Simulation summary

* PdGe [P2_13, No. 198], constrained to the NiGe lattice: HSE06 (remark: doubtful: the average over energy may be far from the value at the Fermi level itself, and can even change the other way) density of states within about 0.2 eV of the Fermi level 0.179 states/eV per atom
* Ni2YCaAs2 [P-3m1, No. 164]: MS2 density of states within about 0.2 eV of the Fermi level 0.362 states/eV per atom